r2SCAN meta-GGA run on a-InGaZnO4 cooled at a rate of 3 × 10¹² K/s, Zn atom (neighbours O at 1.97, 2.00, 2.03 and 2.06 Å; nearest metal Zn at 2.78 Å), defect-free, melt-quenched sample 4 (remark: not checked against measurements; a learned potential made the glass) finished: Zn 1s binding energy shift in the initial-state approximation, relative to the Zn mean in the pristine film = 0.26 eV
HISS run on Ga on As's site near the interface of pseudomorphic Al0.25Ga0.75As on GaAs(001), 4.9 Å deep in Al0.25Ga0.75As from interface 1, site coordinated by 1 Al and 3 Ga (remark: one site in one model; the same calculation in HSE06 missed its lab check) finished: disproportionation energy U_eff for 2 D^q → D^(q+1) + D^(q−1), q = 0 = 0.51 eV, disproportionation energy U_eff for 2 D^q → D^(q+1) + D^(q−1), q = -1 = 0.35 eV
HSE06 hybrid DFT run on ordered Hf0.5Zr0.5O2 (space group Pc, monoclinic), complex of a F substitutional on O and a Si substitutional on Hf, alloy with ordered site occupancies, energetically preferred defect structure taken separately for each charge (remark: not checked against measurements) finished: relaxation volume for q = +1, E_F at the VBM = 5.0 Å3, V_rel (q = +1, E_F = CBM) = 6.7 Å3, slope of defect formation energy vs. (001) biaxial tensile strain, charge state +1, Fermi level at VBM = -96 meV/%, strain derivative of the defect formation energy under uniaxial tension along [100], charge state +1, Fermi level at the VBM = -81 meV/%
rev-vdW-DF2 run on SiCl4 on a C54 TiSi2(131) surface terminated by both Si and Ti atoms (indexed with a < b < c) finished: shortest Cl–Ti bond length between adsorbate and surface = 2.69 Å, longest Cl–Si bond in the adsorbed species = 2.09 Å
HSE06 hybrid DFT run on BaMgGe (space group P4/nmm), r2SCAN structure (remark: its Fermi surface is small, so slight doping could change this greatly) finished: Fermi velocity averaged over the Fermi surface = 5.05 ×10⁵ m/s
r2SCAN meta-GGA run on indium phosphide (space group F-43m, cubic) finished: Bader charge of In (on the site beside 4 P) = 0.95 e, Bader charge of P (on the site beside 4 In) = -0.95 e
optB88-vdW//r2SCAN+rVV10 run on a-SiO2 with an OH site density of 4.1 sites/nm², reaction O-H* + HfCp(NMe2)3 → O-Hf(C5H5)(NMe2)2* + HNMe2 (HfCp(NMe2)3 = (cyclopentadienyl)tris(dimethylamido)hafnium) at a full inhibitor layer of 2,2,6,6-tetramethyl-3,5-heptanedione (enol) (bound by Hthd + OH* → C11H19O2* + H2O; 1.4 per nm²), less one molecule per cell,, surface cell area 1.45 nm² (remark: not checked against measurements; from a constrained structure, not a true saddle; one patch of a glass that a learned potential made; the slab has a lower form) finished: E_TS relative to the separated reactants = -1.34 eV, TS energy on the inhibited surface relative to that on the uninhibited surface, each at its best site = 0.56 eV
rev-vdW-DF2 run on CH3C(CH2)(CH3)N/Mo3Si(110) (Si-terminated) finished: shortest C–Si bond length between adsorbate and surface = 1.94 Å, shortest N–Si bond length between adsorbate and surface = 1.80 Å, shortest N–Mo bond length between adsorbate and surface = 2.13 Å, r_max(C–C), adsorbate-internal bonds = 1.56 Å, C–N bond distance in the adsorbate = 1.50 Å
r2SCAN-D4//ωB97X-D3(BJ) run on gas-phase dissociative electron attachment e⁻ + GeCl3(OEt) → GeCl2(OEt)⁻ + Cl (remark: not checked against measurements) finished: thermodynamic energy threshold E_thr at 0 K = 0.43 eV
transition-state theory on rev-vdW-DF2//r2SCAN+rVV10 run on amorphous Si3N4, surface groups: 4.3 NH2/nm² + 4.3 NH/nm², bis(tert-butylimido)bis(dimethylamido)molybdenum adsorbed on a full inhibitor layer of acetylacetone (enol) (bound by Hacac + NH2* → C5H7O2* + NH3; 3.4 per nm²), less one molecule per cell,, in-plane cell area 1.16 nm², pressure of the gas 10 Pa (remark: not checked against measurements; crowded by its periodic images; one patch of a glass that a learned potential made; the slab has a lower form; with estimated vibrations) finished: log10(θ) at adsorption-desorption equilibrium for the intact molecule, 250 °C, reactions ignored = -9.1
RPBE run on gallium arsenide (space group F-43m, cubic), under uniaxial compression along [110], all other stress components relaxed finished: true stress in compression at 0.8% strain = 0.80 GPa, true stress in compression at 2% strain = 2.09 GPa, true stress in compression at 4% strain = 4.42 GPa, true stress in compression at 6% strain = 7.01 GPa, true stress in compression at 8% strain = 9.73 GPa, true stress in compression at 10% strain = 12.8 GPa
PBE0-D3(BJ)//ωB97X-D3(BJ) run on the gas-phase dissociative electron attachment e⁻ + W(O)H2 → W(O)H⁻ + H (remark: not checked against measurements) finished: thermodynamic energy threshold E_thr at 0 K = 1.92 eV
ωB97M-V//ωB97X-D3(BJ) run on gas-phase DEA pathway of Ru(CO)(PH3) with Ru(PH3)⁻ as the ionic fragment and CO as the neutral fragment (remark: not checked against measurements; a ground state's spin is unsure; spin-contaminated) finished: thermodynamic energy threshold E_thr at 0 K = 1.48 eV
B3LYP-D4/C-PCM with 12 explicit outer waters run on aqueous [TaCl2(OH)3(H2O)], octahedral, singlet finished: average bond distance r(Ta–Cl) = 2.498 Å, mean Ta–OH bond distance = 1.899 Å, average tantalum–water bond length = 2.199 Å, n_HB donated to outer-shell waters = 5, number of hydrogen bonds accepted from outer-sphere water molecules = 4
ωB97M-V//ωB97X-D3(BJ) run on the gas-phase dissociative electron attachment e⁻ + SiMe3(O2CH) → SiMe3⁻ + O2CH (remark: not checked against measurements) finished: thermodynamic energy threshold E_thr at 0 K = 4.58 eV
HSE06 on r2SCAN geometries run on amorphous In-Ga-Zn oxide (In:Ga:Zn = 5:1:3), O atom (bonded to 3 In and 1 Zn; 3.32 Å from the defect) at an O vacancy (charge +2; the missing O was bonded to 3 In; nearest metals In at 2.1 Å, In at 2.4 Å, In at 2.5 Å, Ga at 3.1 Å and Zn at 3.5 Å) (remark: such values missed their lab check; a learned potential made the glass; the sign means little, as η is near 1) finished: C_Q (e²qQ/h) of ¹⁷O = -1.40 MHz
rev-vdW-DF2 run on AlF* on Al/Ni-terminated NiAl(110), supercell area of 0.94 nm² (remark: not checked against measurements) finished: average adsorption energy per adsorbate at a coverage of 1.1 nm⁻² (negative if bound) = -2.16 eV, average adsorption energy per adsorbate at a coverage of 8.5 nm⁻² (negative if bound) = -2.43 eV, average adsorption energy per adsorbate at a coverage of 9.6 nm⁻² (negative if bound) = -2.39 eV, average adsorption energy per adsorbate at a coverage of 10.7 nm⁻² (negative if bound) = -2.35 eV
HSE06+D3(BJ) run on V_O near the a-HfO2/1L-WS2 interface, layer: amorphous HfO2, distance from interface 1: 3.2 Å, bonded atoms: 3 Hf (remark: one site in one model) finished: net magnetic moment (spin only) in charge state +2 = 0.00 μB, smallest Hf-Hf interatomic distance across the vacant site (charge state +2) = 3.40 Å
rev-vdW-DF2 run on Cu_2 cluster on graphene, best structure from the search, no reaction with the substrate (remark: the same calculation in r2SCAN+rVV10 missed its lab check) finished: energy gain per atom on clustering of isolated adatoms (positive if clustering is favourable) = 1.11 eV, E_(N−1) + E_1 − E_N (adsorbed clusters and isolated adatom) = 2.21 eV, formation energy per atom with respect to bulk metal = 2.09 eV, average energy per atom needed to remove all atoms of the cluster from the surface to vacuum as free atoms = 1.51 eV
harmonic transition-state theory on rev-vdW-DF2 run on the reaction MoO2Cl2* + Zn* → MoO2Cl* + ZnCl* on Mo(110) (remark: this method missed its lab check on barriers; only an estimate, as no saddle converged) finished: log₁₀(k_1/s⁻¹), forward step, per site with θ = 1 for each adsorbed reactant, T = 200 °C = 4.8, log₁₀(k_1/s⁻¹), forward step, per site with θ = 1 for each adsorbed reactant, T = 300 °C = 6.2, log₁₀(k_1/s⁻¹), forward step, per site with θ = 1 for each adsorbed reactant, T = 400 °C = 7.2, 300 °C reverse rate constant per site at unit coverages, log10(k/s⁻¹) = 7.9
optB88-vdW//rev-vdW-DF2 run on SiH3N(C(CH3)(NCH3))(CH3) adsorbed on Ru/Si-terminated CsCl-type RuSi(110) (remark: the same calculation in rev-vdW-DF2 missed its lab check; some starts fell apart, so it may be short-lived) finished: ΔE_ads (negative for stable adsorption) = -2.21 eV, ΔE_f [CH4(g)/NH3(g)/SiH4(g)/H2(g) reference] = 1.96 eV
LAK run on Ba3Ir4Ge16 (space group I4/mmm, tetragonal), r²SCAN geometry finished: ballistic-limit conductance per cross-sectional area, current crossing the (001) plane = 0.265 ×10¹⁵ S/m², ballistic-limit conductance per cross-sectional area, current crossing the (100) plane = 0.329 ×10¹⁵ S/m², ballistic-limit conductance per cross-sectional area, current crossing the (110) plane = 0.327 ×10¹⁵ S/m², ballistic-limit conductance per cross-sectional area, current crossing the (101) plane = 0.328 ×10¹⁵ S/m², ballistic-limit conductance per cross-sectional area, current crossing the (111) plane = 0.326 ×10¹⁵ S/m²
PBEsol on r2SCAN+rVV10 geometries run on Si dopant on the Hf site at the 180° (010) domain wall in orthorhombic Pca2_1 HfO2, DW type: tetragonal pattern conserved with no polar-layer offset, charge: 0, defect position in nonpolar parent cell: (0, 0, 0), DW area per defect: 53 Å² (remark: not checked against measurements; the wall slides freely from some places; the wall is held partway through a step, so it depends on the defects' spacing) finished: E_b to the domain wall (positive if attractive) = 0.774 eV
HSE06 on r2SCAN geometries run on a-Ga-Zn-O (cation ratio Ga:Zn = 1:2), O atom (bonded to 2 Ga and 2 Zn; 3.03 Å from the defect) at an O vacancy holding one H (charge -1; as H on metal; the missing O was bonded to 2 Ga and 1 Zn; nearest metals Ga at 1.6 Å, Ga at 1.7 Å, Zn at 2.1 Å, Zn at 2.6 Å and Zn at 3.5 Å) (remark: such values missed their lab check; a learned potential made the glass; metals trap two of the electrons, and in HSE06 such forms are almost never as stable as charge +1; the sign means little, as η is near 1) finished: C_Q (e²qQ/h) of ¹⁷O = 1.50 MHz